compound, space group, case, theory, theoretical band gap [eV]
GeSi₇, P3m1, ε_biax = -1% in the (101̄0) plane, HSE06, 0.80